DFT results

[AMSET without the carriers' screening of phonons (r²SCAN's bands fitted to HSE06's, with spin-orbit coupling)] In3AlP4 (indium aluminum phosphide) [P-43m]: polar optical phonon (POP) fraction of intrinsic hole scattering at 900 K = 86 %, best-to-worst-axis S²σ ratio at 900 K from AMSET, at the hole concentration that maximises the best-axis S²σ = 1.0, p-type PF_max (AMSET, best axis, 900 K) = 51.6 μW/(cm K²), AMSET-predicted p-type electrical conductivity at a carrier density of 10¹⁹ cm⁻³ and T = 900 K = 30 S/cm, AMSET-calculated mobility at 900 K for a hole concentration of 10¹⁹ cm⁻³ = 19 cm² V⁻¹ s⁻¹
[AMSET without the carriers' screening of phonons (r²SCAN's bands fitted to HSE06's, with spin-orbit coupling)] wurtzite-derived Mg2SbN3 [Cmc2_1]: polar optical phonon (POP) fraction of intrinsic hole scattering at 900 K = 80 %, best-to-worst-axis S²σ ratio at 900 K from AMSET, at the hole concentration that maximises the best-axis S²σ = 3.2, p-type PF_max (AMSET, best axis, 900 K) = 7.8 μW/(cm K²), AMSET-predicted p-type electrical conductivity at a carrier density of 10¹⁹ cm⁻³ and T = 900 K = 3 S/cm, AMSET-calculated mobility at 900 K for a hole concentration of 10¹⁹ cm⁻³ = 2 cm² V⁻¹ s⁻¹
[AMSET without the carriers' screening of phonons (r²SCAN's bands fitted to HSE06's, with spin-orbit coupling)] CuZn2GaTe4 (copper zinc gallium telluride) [I-42m]: polar optical phonon (POP) fraction of intrinsic hole scattering at 900 K = 92 %, best-to-worst-axis S²σ ratio at 900 K from AMSET, at the hole concentration that maximises the best-axis S²σ = 1.1, p-type PF_max (AMSET, best axis, 900 K) = 25.8 μW/(cm K²), AMSET-predicted p-type electrical conductivity at a carrier density of 10¹⁹ cm⁻³ and T = 900 K = 48 S/cm, AMSET-calculated mobility at 900 K for a hole concentration of 10¹⁹ cm⁻³ = 30 cm² V⁻¹ s⁻¹
[AMSET without the carriers' screening of phonons (r²SCAN's bands fitted to HSE06's, with spin-orbit coupling)] Al2SbP [I-42d]: polar optical phonon (POP) fraction of intrinsic hole scattering at 900 K = 83 %, best-to-worst-axis S²σ ratio at 900 K from AMSET, at the hole concentration that maximises the best-axis S²σ = 1.3, p-type PF_max (AMSET, best axis, 900 K) = 46.1 μW/(cm K²), AMSET-predicted p-type electrical conductivity at a carrier density of 10¹⁹ cm⁻³ and T = 900 K = 33 S/cm, AMSET-calculated mobility at 900 K for a hole concentration of 10¹⁹ cm⁻³ = 20 cm² V⁻¹ s⁻¹